{"formula": "monoclinic WB (tungsten monoboride)", "sg": "C2/c, No. 15", "case": "Pt_W, 1 of 14 replaced", "xc": "r2SCAN", "substitution energy E_sub [eV]": 2.00}
{"formula": "trigonal Co4MoNb", "sg": "P-3m1, No. 164", "case": "(10-10)-oriented surface, 4.0 Å thick film", "xc": "SevenNet-0 (machine-learned potential)", "surface energy [J/m^2]": 2.26}
{"formula": "monoclinic PtSn2S6", "sg": "C2/m, No. 12", "xc": "r2SCAN+D3(BJ)", "electron effective mass m* [m_0]": 0.46}
{"formula": "tetragonal TiSc4N5", "sg": "I4/mmm, No. 139", "case": "V_Sc^{0} (site 2 of 2), relative to the pure elements, supercell of 50 atoms", "xc": "HSE06", "remark": "doubtful: it includes the strain energy of another functional's geometry", "energy of formation [eV]": 5.58}
{"formula": "pyrite-type GeN2", "case": "Mg_Ge, 25% Mg doping", "xc": "AM05", "remark": "doubtful: the cells may be in different spin or electronic states, so their differences needn't come from the stated change", "calculated width of the largest electronic gap close to EF [eV]": 1.548}
{"formula": "orthorhombic Sn6Au2Mn", "sg": "Immm, No. 71", "case": "(001)-oriented surface, 14.3 Å thick film", "xc": "PBEsol", "nearest-neighbor distance averaged over all atoms [angstrom]": 2.768, "extent of the slab's atomic coordinates along the surface normal [angstrom]": 11.62, "shortest nearest-neighbor distance [angstrom]": 2.721}
{"formula": "trigonal NiIr2Ru3", "sg": "P3m1, No. 156", "case": "(11-20)-oriented surface, 8.1 Å thick film", "xc": "HSE06", "E_vac − EF [eV]": 4.52}
{"formula": "TiB", "sg": "Pnma", "case": "(110) surface, 8.1 Å film", "xc": "PBEsol", "E_vac − EF [eV]": 3.91}
{"formula": "orthorhombic Sr2OTe", "sg": "Cmcm, No. 63", "case": "(110)-oriented surface, 12.2 Å thick film", "xc": "r2SCAN", "IP [eV]": 4.52}
{"formula": "GaAlNAs", "sg": "Pmn21", "case": "(110) surface, 12.6 Å film", "xc": "LDA", "IP [eV]": 5.39}
{"formula": "Sn6GeSi9", "sg": "Cm", "case": "neutral Sn vacancy (site 1 of 6), 48-atom cell", "xc": "HSE06", "calculated HOMO-LUMO gap [eV]": 0.000}
{"formula": "Th3P4-type hafnium(IV) nitride", "case": "Pd_Hf, 1 of 12 replaced", "xc": "SevenNet-l3i5 (machine-learned potential)", "substitution energy E_sub [eV]": 6.58}